We ran r2SCAN+D3(BJ) on C6N6O3 [P21] (remark: doubtful) and found that its hole effective mass (harmonic mean over directions) is 7.766 m0.

When Be2Cd3SSe4 [I-4m2] ((001) biaxial strain, ε∥ = +3%, ε⊥ = 0) is calculated with OFR2, the hole effective mass (harmonic mean over directions) is 0.320 m0.

When ScAlBr6 [Fm-3m] is calculated with GGA-PBEsol (remark: doubtful), the hole effective mass (harmonic mean over directions) is 0.981 m0.

We ran GGA-PBEsol on CaB2Se4 [I4/m] and found that its hole effective mass (harmonic mean over directions) is 0.693 m0, its GH is 12.97 GPa, its Young's modulus (Voigt–Reuss–Hill average) is 34.02 GPa, its C11 is 55.68 GPa and its C12 is 18.91 GPa.

We ran r2SCAN+SOC on Na4In4As3P [P1] and found that its hole effective mass (harmonic mean over directions) is 0.475 m0.

When Na2PtC6N6 [P-31m] ((0001) in-plane biaxial strain of +1.5%) is calculated with mTASK (remark: doubtful), the hole effective mass (harmonic mean over directions) is 4.470 m0.

We ran GGA-PBEsol on CsKPdSi2 [P3m1] (on the lattice of CsRbPdSi2) (remark: doubtful) and found that its hole effective mass (harmonic mean over directions) is 0.521 m0.

When bismuth tungstate [Aea2] ((001) in-plane biaxial strain of -3%) is calculated with r²SCAN, the hole effective mass (harmonic mean over directions) is 3.140 m0, the strain energy per atom is 15.68 meV/atom and the mean biaxial stress (tension positive) is -6.293 GPa.

We ran SOGGA11 on C8H6IN [P-1] and found that its hole effective mass (harmonic mean over directions) is 2.404 m0.

We ran GGA-PBEsol on Al4As3Sb [R3m] and found that its hole effective mass (harmonic mean over directions) is 0.250 m0.

We ran DFT-LDA on C14H8N2Se3 [Pca21] (pressure: 8 GPa) and found that its hole effective mass (harmonic mean over directions) is 1.058 m0.

We ran DFT-LDA on Ga2Se3S2 [Cm] (remark: doubtful) and found that its hole effective mass (harmonic mean over directions) is 0.559 m0.

We ran GGA-PBEsol on Li8AgAuBr6 [Immm] and found that its hole effective mass (harmonic mean over directions) is 0.319 m0.

We ran HSE on Cs2SiS3 [C2/m] (remark: doubtful) and found that its hole effective mass (harmonic mean over directions) is 2.293 m0.

When Mg8SeTe7 [Pmm2] is calculated with r²SCAN, the hole effective mass (harmonic mean over directions) is 0.483 m0, the GH is 14.07 GPa, the Young's modulus (Voigt–Reuss–Hill average) is 37.63 GPa, the Poisson's ratio (Voigt–Reuss–Hill average) is 0.338 and the isotropic aggregate VP is 3.940 km s⁻¹.

When SnSc2Se2Te2 [P1] is calculated with r²SCAN (remark: doubtful: the gap is so narrow that the bands may be inverted), the hole effective mass (harmonic mean over directions) is 0.352 m0.

When InGaS2 [P3m1] is calculated with rev-vdW-DF2, the hole effective mass (harmonic mean over directions) is 0.282 m0, the GH is 18.68 GPa, the Young's modulus (Voigt–Reuss–Hill average) is 46.62 GPa, the C11 is 87.16 GPa and the C12 is 26.42 GPa.

When LiTaO2 [P63/mmc] is calculated with r²SCAN, the hole effective mass (harmonic mean over directions) is 0.666 m0.

When Al6Se5S [P3m1] is calculated with PBEsol+D3(BJ), the hole effective mass (harmonic mean over directions) is 0.564 m0.

We ran r²SCAN on MgAgAlSe3 [Cc] (remark: doubtful) and found that its hole effective mass (harmonic mean over directions) is 0.875 m0.

We ran mTASK on α-sodium monouranate (sheared by +4.5% between the [010] and [100] axes) and found that its hole effective mass (harmonic mean over directions) is 3.152 m0.

We ran r²SCAN on Cd2Pb3O8 [C2/m] (in the Cd2Sn3O8 lattice) (remark: doubtful) and found that its hole effective mass (harmonic mean over directions) is 1.901 m0.

When cesium orthovanadate [Imm2] (in the Cs3TaO4 lattice) is calculated with r²SCAN (remark: doubtful), the hole effective mass (harmonic mean over directions) is 4.627 m0.

We ran HSE on RbLiPbF6 [P312] (in the RbLiGeF6 lattice) (remark: doubtful) and found that its hole effective mass (harmonic mean over directions) is 4.541 m0.

When RbMgCuTe2 [I-4m2] (ε = +3% along [110], all other strain components zero) is calculated with OFR2 (remark: doubtful), the hole effective mass (harmonic mean over directions) is 0.678 m0.

We ran optB88-vdW on S2As2O9 [P21/c] (pressure: 1.5 GPa) (remark: doubtful) and found that its hole effective mass (harmonic mean over directions) is 2.507 m0.

When C12H8N2O4 [P-1] (pressure: 4 GPa) is calculated with rVV10 (remark: doubtful), the hole effective mass (harmonic mean over directions) is 4.322 m0.

We ran r2SCAN+D4+SOC on C13H10N4Te5 [C2] ((010) in-plane biaxial strain of +0.75%) and found that its hole effective mass (harmonic mean over directions) is 1.296 m0.

We ran GLLB-SC on Sr4PBiS [I4mm] (pressure: 2 GPa) and found that its hole effective mass (harmonic mean over directions) is 0.604 m0.

We ran N12 on C8H18N4O6 [P21/c] (pressure: 0.5 GPa) and found that its hole effective mass (harmonic mean over directions) is 6.535 m0.

We ran GGA-PBEsol on Rb3KCu2P2 [Pm] (remark: doubtful) and found that its hole effective mass (harmonic mean over directions) is 1.809 m0.

We ran GGA-PBEsol on BaTa2Se2S4 [Cm] (pressure: 2 GPa) and found that its hole effective mass (harmonic mean over directions) is 0.360 m0.